{"formula": "Mg₇Ga₂Al₂", "sg": "C2/m", "xc": "r²SCAN", "plasma energy ħω_p [eV]": 5.82, "Fermi-surface rms average of v_F [×10⁵ m/s]": 8.41, "ρ_0λ product [×10⁻¹⁶ Ω m²]": 13.1, "smallest principal plasma frequency [eV]": 5.38, "ω_p,max [eV]": 6.25, "resistivity × MFP along the best axis [×10⁻¹⁶ Ω m²]": 11.8}
{"formula": "La₂Au₃Al₄Si", "sg": "P4̄m2", "xc": "r²SCAN", "plasma energy ħω_p [eV]": 4.11, "Fermi-surface rms average of v_F [×10⁵ m/s]": 6.08, "ρ_0λ product [×10⁻¹⁶ Ω m²]": 18.6, "smallest principal plasma frequency [eV]": 2.93, "ω_p,max [eV]": 4.58, "resistivity × MFP along the best axis [×10⁻¹⁶ Ω m²]": 15.2}
{"formula": "Ba₂Ag₃InAl₄", "sg": "P4̄m2", "xc": "r²SCAN", "plasma energy ħω_p [eV]": 4.11, "Fermi-surface rms average of v_F [×10⁵ m/s]": 5.53, "ρ_0λ product [×10⁻¹⁶ Ω m²]": 16.7, "smallest principal plasma frequency [eV]": 2.83, "ω_p,max [eV]": 4.61, "resistivity × MFP along the best axis [×10⁻¹⁶ Ω m²]": 13.1}
{"formula": "Sc₈NSe₄S₃", "sg": "R3̄m", "xc": "r²SCAN", "plasma energy ħω_p [eV]": 2.71, "Fermi-surface rms average of v_F [×10⁵ m/s]": 3.35, "ρ_0λ product [×10⁻¹⁶ Ω m²]": 25.1, "smallest principal plasma frequency [eV]": 2.00, "ω_p,max [eV]": 3.00, "resistivity × MFP along the best axis [×10⁻¹⁶ Ω m²]": 21.0}
{"formula": "WMoRh₂", "sg": "Pmm2", "xc": "r²SCAN", "plasma energy ħω_p [eV]": 6.71, "Fermi-surface rms average of v_F [×10⁵ m/s]": 5.97, "ρ_0λ product [×10⁻¹⁶ Ω m²]": 6.83, "smallest principal plasma frequency [eV]": 6.11, "ω_p,max [eV]": 7.49, "resistivity × MFP along the best axis [×10⁻¹⁶ Ω m²]": 5.46}
{"formula": "Sc3TaFe8", "sg": "R3m", "xc": "r²SCAN", "plasma energy ħω_p [eV]": 2.57, "Fermi-surface rms average of v_F [×10⁵ m/s]": 3.11, "ρ_0λ product [×10⁻¹⁶ Ω m²]": 25.9, "smallest principal plasma frequency [eV]": 2.46, "ω_p,max [eV]": 2.62, "resistivity × MFP along the best axis [×10⁻¹⁶ Ω m²]": 25.1}
{"formula": "ScNi₃C", "sg": "Pm3̄m", "xc": "r²SCAN", "plasma energy ħω_p [eV]": 3.55, "Fermi-surface rms average of v_F [×10⁵ m/s]": 2.92, "ρ_0λ product [×10⁻¹⁶ Ω m²]": 12.2}
{"formula": "Ba₅InGe₂", "sg": "I4/mcm", "xc": "r²SCAN", "plasma energy ħω_p [eV]": 1.25, "Fermi-surface rms average of v_F [×10⁵ m/s]": 2.41, "ρ_0λ product [×10⁻¹⁶ Ω m²]": 86.4, "smallest principal plasma frequency [eV]": 0.93, "ω_p,max [eV]": 1.38, "resistivity × MFP along the best axis [×10⁻¹⁶ Ω m²]": 74.3}